Calculated properties

r2SCAN+rVV10 with HSE06 band edges run on SiS2 (space group P21/c), Al on Si's site (remark: further charges may be stable) finished: transition level above valence band (0/-1) = 1.16 eV, transition level below conduction band (0/-1) = 2.92 eV
DD-RSH-CAM run on bixbyite In₂O₃, interstitial As (Asᵢ) finished: transition level above valence band (+1/0) = 3.67 eV, transition level below conduction band (+1/0) = 0.03 eV